DFT results

formula  symmetry  case  theory  remark  result
one additional Ar atom incorporated in an amorphous Ta4N5 matrix  -  in one cell, at the highest saddle of the easiest endless path, with nearby atoms Ta 2.41, N 2.42, N 2.46, N 2.46, Ta 2.47, N 2.49, N 2.60, N 2.65, Ta 2.79, Ta 2.85, Ta 2.88, Ta 3.06 Å away, without zero-point energy  PBEsol on rescaled r2SCAN geometries  not checked against measurements; a cell of the glass isn't fully settled; the settled glass's own saddles weren't calculated, which makes the barrier unsure; for H in metallic glasses such barriers are mostly above the measured ones; a learned potential made the glass  permeation activation energy E_perm per argon atom, from the gas phase 7.93 eV
the gas-phase ligand exchange Ir(hfac)(CO)2 + SiH3N(CH3)2 → Ir(N(CH3)2)(CO)2 + SiH3OC(CF3)(CHC(CF3)(O))  -  hfac: hexafluoroacetylacetonate  PBE0-D3(BJ)//ωB97X-D3(BJ)  not checked against measurements  Δ_rH(298 K) 119.4 kJ mol⁻¹
indium monophosphide (InP)  -  Be_In-Se_P associate, charge 0, atom: Be with 3 P at 2.21 Å and 1 Se at 2.47 Å, part of the defect  r2SCAN ΔSCF  such values missed their lab check, which had only other elements; one k-point can split like atoms by about 0.3 eV  Be 1s BE shift referenced to the beryllium-on-indium defect with charge -1 0.65 eV
one Cl atom replacing one O atom in amorphous In-Ga-Zn oxide (In:Ga:Zn atomic ratio 1:4:1)  -  E_F = CBM, chemical-potential references ½Cl2, ½O2  HSE06 (relaxed in HSE06)  a learned potential made the glass; not checked against measurements  standard deviation of the formation energy over sites, charge state +1 0.50 eV
CHNC* → CH* + CN* on the Sc/Si-terminated ScSi(010) surface (lattice parameters c < a < b)  -  -  optB88-vdW//rev-vdW-DF2  the same calculation in rev-vdW-DF2 missed its lab check  transition-state energy relative to the adsorbed reactant 0.85 eV
beta-trisilicon tetranitride  P63/m  H_i-H_i associate, total magnetic moment 0 μB for q = +2 and 1 μB for q = +1  HSE06 + one-dimensional multiphonon theory  one charge is never the lowest (negative U); the pair isn't bound at some charges; one vibration describes it poorly; such values missed their lab check badly, and real capture can be far faster  direct non-radiative multiphonon capture cross-section for holes at 300 K, defect initially in charge state +1 2.7e-20 cm²; direct non-radiative multiphonon capture cross-section for holes at 150 K, defect initially in charge state +1 1.7e-21 cm²; direct non-radiative multiphonon capture cross-section for holes at 450 K, defect initially in charge state +1 1e-19 cm²; hole trapping coefficient at 300 K via direct multiphonon emission, trap charge state +1 prior to capture 3.1e-13 cm³/s; activation energy of the hole capture cross section near 300 K for charge state +1 0.09 eV
the reaction Zr(cyclo[C(CH2)CHCHCHCH])(CH3O)(MeCp)(CH3)* → Zr(CH3O)(MeCp)(CH3)* + cyclo[C(CH2)CHCHCHCH]* on Al-terminated D023-ZrAl3(110)  -  -  harmonic transition-state theory on rev-vdW-DF2  this method missed its lab check on barriers; the saddle is mainly another motion than the bond's breaking  log10 k_f(200 °C) in s⁻¹ 0.4; log10 k_f(300 °C) in s⁻¹ 2.5; log10 k_f(400 °C) in s⁻¹ 4.0; log₁₀(k_−1/s⁻¹), reverse step, per site with θ = 1 for each reacting adsorbate, T = 300 °C -2.7
amorphous 1:2:1 indium-gallium-zinc oxide  -  O atom (bonded to 1 In and 2 Ga at 1.83 to 2.17 Å), quenched structure 7, no defects  LAK on r2SCAN geometries  such values missed their lab check; a learned potential made the glass  ¹⁷O quadrupole coupling constant (C_Q) 5.45 MHz